Crystal; Case; Theory; Remark; Result
non-crystalline In–Ga–Zn oxide with [In]:[Ga]:[Zn] = 2:3:1; "O atom (bonded to 1 In and 2 Ga; 3.38 Å from the defect) at interstitial H (charge +1; as a hydroxyl; nearest metals Zn at 2.3 Å, Zn at 2.4 Å, Ga at 2.4 Å, Ga at 2.5 Å and In at 3.0 Å)"; r²SCAN; "not checked against measurements; a learned potential made the glass; without the cell's charged background, about 0.2 eV higher per unit of positive charge; with the core hole its sign may differ"; "initial-state contribution to the O 1s binding energy shift from the average over O atoms in the defect-free film 0.56 eV; initial-state oxygen 1s core-electron binding energy minus that of the same atom without the defect 0.29 eV"
pristine Ni(111); ordered monolayer of the carboxylic acid C9H18O2 (R-COOH → RCOO* + ½ H2, R = octyl), Γ = 3.85 molecules nm⁻², 1/cell; optB88-vdW on rev-vdW-DF2 geometries; not checked against measurements; reaction energy per molecule relative to the uncoated surface and gas-phase molecules (negative = favorable) -1.84 eV
monoclinic (P21/c) Hf0.5Zr0.5O2 with N on 3.12% of the anion sites and F on 3.12% of the anion sites; stress-free, one quasi-random Hf16Zr16O60N2F2 cell; r²SCAN+rVV10; not checked against measurements; computed band gap Eg (counting any defect levels) 4.1 eV
hydroxylated m-HfO2(001) at a bridging OH coverage of 7.6 nm⁻²; "surface Hf atom (bonded to 6 O, and to Cl of the adsorbate; 1.1 Å below the adsorbate-free surface's top heavy atom; Hf-O 2.04 to 2.22 Å, Hf-adsorbate Cl 2.73 Å) beside intact adsorbed SiCl4, adsorbed at an areal density of 0.95/nm²"; HSE06 ΔSCF on r²SCAN+rVV10 geometries; "its lab check passed, but had no case like this; its calibration, in a metal, may not carry over; less sure for a transition metal in a compound"; Hf 4f7/2 binding energy (referenced to the vacuum level of the adsorbate-free surface, calibrated to one measured line) 21.91 eV